DFT results

We ran HSE06 on an interstitial Zr atom in Si (charge state +2, S = 1, approximately C_3v symmetry) and found that its sum of Si atomic spin populations is 1.31 electrons and its sum of Zr atomic spin populations is 0.69 electrons.